DFT results

| compound | space group | method | remark | total magnetic moment per atom [μB/atom] |
|---|---|---|---|---|
| Y3ReC3 | Cmcm | r²SCAN+rVV10 | the magnetic order is undecided | 0.1 |
| Y7Cu3Te12 | P1 | r²SCAN | - | 0.0 |
| KHoO2 | R-3m | r²SCAN | 4f moments left out | 0.0 |
| CuV16Si7O56 | R-3 | r²SCAN | the magnetic order is undecided | 0.0 |